Computed values

| compound | space group | system | functional | result |
|---|---|---|---|---|
| tetragonal ZrMoN | P4/nmm | zinc interstitial (Zn(i)) | r2SCAN | total magnetic moment of the cell with one extra Zn atom relative to the pristine cell 0.00 μB |
| monoclinic ZrWO5 | C2/c | - | G0W0@r2SCAN, before the exciton | theoretical G0W0 band gap without excitonic effects 5.07 eV |
| monoclinic Ti4CO5 | C2/m | (001) surface plane | the study of adsorption in HSE06 (starting from r2SCAN's structures) | HSE06 adsorption energy of OH -1.83 eV |
| KAg | R-3m | - | r2SCAN | V/N 42.4 Å³/atom |
| Ca16RuSi7O32 | Cm | - | r2SCAN0 | formation energy -3.22 eV/atom |
| hexagonal V2InN | P6_3/mmc | - | r2SCAN | net spin moment 0.00 μB per atom |
| TiNiZn2 | Fm-3m | (110) surface, no spin | r2SCAN | surface energy 1.76 J/m2 |
| rhombohedral NiGeO3 | R-3 | - | r2SCAN+U+rVV10 | maximum local magnetic moment 1.69 μB; saturation magnetisation μ_0M_s 0.00 T; magnetic energy difference ΔE = E_other − EFM (lowest-energy other order) -3 meV per magnetic atom |